Simulation summary

polar Pca2₁ phase of HfO2 with 3.12 cat.% Ca and compensating vacancies on 1.56% of O sites, (111) film, +3% biaxial strain, one Hf31CaO63 SQS by r2SCAN+rVV10 (remark: not checked against measurements) → lattice constant a 5.303 Å, lattice constant b 5.086 Å, lattice constant c 5.108 Å
GaN (wurtzite), Sr content 12.5% and Hf content 12.5% of cation sites, zero external stress, random alloy modelled by one Ga36Sr6Hf6N48 SQS by r2SCAN+rVV10 (remark: not checked against measurements) → lattice constant a 3.329 Å, lattice constant c 5.311 Å
wurtzite AlN with Be on 8.33% of the cation sites and Si on 8.33% of the cation sites, stress-free, one quasi-random Al40Be4Si4N48 cell by r2SCAN+rVV10 (remark: not checked against measurements) → lattice constant a 3.071 Å, lattice constant c 4.922 Å
Tl [P6_3/mmc, hexagonal] by PBEsol → lattice constant a 3.468 Å, lattice constant c 5.494 Å; vs expt.: a = 3.46 Å (hex)
polar orthorhombic (Pca21) Hf0.5Zr0.5O2 with N on 9.38% of the anion sites and compensating vacancies on 4.69% of the O sites, stress-free, one quasi-random Hf16Zr16O55N6 cell by r2SCAN (remark: not checked against measurements; a more distorted form of the stress-free polar phase is lower) → lattice constant a 5.230 Å, lattice constant b 5.086 Å, lattice constant c 5.095 Å
zinc and zirconium co-doped GaN, rocksalt phase, at 8.33% and 8.33% of the cation sites, respectively, zero external stress, random alloy modelled by one Ga40Zn4Zr4N48 SQS by PBEsol (remark: not checked against measurements) → lattice constant a 4.270 Å
rutile-phase TiO2 with 3 substitutional Zr on the Ti sublattice per 8-formula-unit supercell, one special quasirandom structure, stress-free, monoclinic Cm, axes of the ideal rutile cell ordered a ≤ b by LDA (remark: not checked against measurements) → lattice constant a 4.655 Å, lattice constant b 4.657 Å, lattice constant c 3.036 Å, volume per formula unit 32.91 Å³, largest deviation of a cell angle from 90° 0.2 degrees
Ruddlesden–Popper (RP) compound Sr5Ti4O13, (001) film at -1% biaxial strain, space group Ccce, the ideal Ruddlesden-Popper cell's axes a ≤ b by LDA (remark: not checked against measurements) → lattice constant a 3.809 Å, lattice constant b 3.809 Å, lattice constant c 35.782 Å, volume per formula unit 259.62 Å³, mean bond angle at the anions that join octahedra 172.7 degrees